Calculated properties

When amorphous Ga10Si8Se53.3Te28.7 is calculated with a learned potential, the dens. is 4.558 g/cm3, the atomic number density is 31.21 atoms/nm³ and the average coordination number is 2.434.

We ran r²SCAN+rVV10 on amorphous In14Ag9As5Se72 (remark: a learned potential made the glass) and found that its dens. is 5.262 g/cm3, its Young modulus is 24.1 GPa, its average coordination number is 3.11, its avg. bond length is 2.589 Å and its ΔE_form is -0.154 eV per atom.

When amorphous Si0.6Al0.28B0.12O1.354N0.297 is calculated with r²SCAN+rVV10 (remark: a learned potential made the glass), the dens. is 2.576 g/cm3, the Young modulus is 104 GPa, the average cation CN is 3.92, the avg. bond length is 1.671 Å and the ΔE_form is -2.56 eV per atom.

We ran r²SCAN+rVV10 on amorphous Sb22Si19Ge12Se47 (remark: a learned potential made the glass) and found that its dens. is 4.303 g/cm3, its Young modulus is 21.2 GPa, its average coordination number is 2.86, its avg. bond length is 2.483 Å and its ΔE_form is -0.194 eV per atom.

When amorphous 67.5HfO2–22.5Al2O3–9.9La2O3 (mol%) is calculated with r²SCAN+rVV10 (remark: a learned potential made the glass), the dens. is 7.247 g/cm3, the Young modulus is 144 GPa, the average cation CN is 5.95, the avg. bond length is 2.107 Å and the ΔE_form is -3.59 eV per atom.

When amorphous 32.9In2O3–37.8ZnO–22.4ZrO2–7Ga2O3 (mol%) is calculated with r²SCAN+rVV10 (remark: a learned potential made the glass), the dens. is 6.178 g/cm3, the Young modulus is 114 GPa, the average cation CN is 5.22, the avg. bond length is 2.087 Å and the ΔE_form is -2.10 eV per atom.

We ran r²SCAN on Co75B10Cr10Si5 glass (remark: a learned potential made the glass) and found that its dens. is 8.110 g/cm3, its average coordination number is 12.3, its avg. bond length is 2.467 Å and its ΔE_form is 0.0871 eV per atom.

We ran a learned potential on amorphous 40Al2O3–40SiO2–20Ta2O5 (mol%) and found that its dens. is 3.995 g/cm3, its atomic number density is 72.23 atoms/nm³ and its average cation coordination is 4.474.

We ran r²SCAN on Fe74B20P6 glass (remark: a learned potential made the glass) and found that its dens. is 7.161 g/cm3, its average coordination number is 12.0, its avg. bond length is 2.459 Å and its ΔE_form is -0.0373 eV per atom.

We ran r²SCAN on Fe60B28Co12 glass (remark: a learned potential made the glass) and found that its dens. is 7.355 g/cm3, its average coordination number is 12.1, its avg. bond length is 2.416 Å and its ΔE_form is -0.0244 eV per atom.

When amorphous 69.7ZnO–12.4Ga2O3–18HfO2 (mol%) is calculated with r²SCAN+rVV10 (remark: a learned potential made the glass), the dens. is 6.267 g/cm3, the Young modulus is 103 GPa, the average cation CN is 4.56, the avg. bond length is 1.988 Å and the ΔE_form is -2.10 eV per atom.

We ran r²SCAN+rVV10 on amorphous Si55B24P21 oxide (remark: a learned potential made the glass) and found that its dens. is 2.210 g/cm3, its Young modulus is 53.0 GPa, its average cation CN is 3.79, its avg. bond length is 1.554 Å and its ΔE_form is -2.70 eV per atom.